Calculated properties

Formula & Space group & Case & Functional & Near-Fermi-level density of states (DOS, window half-width ≈ 0.4 eV) [states/eV per atom] \\
\hline
Pt3Sn2 & Cmcm & In_Sn (7-fold site), 1 in 12 & r2SCAN+SOC & 0.388 \\
Pt2Ag3 & P2/m & - & TM & 0.486 \\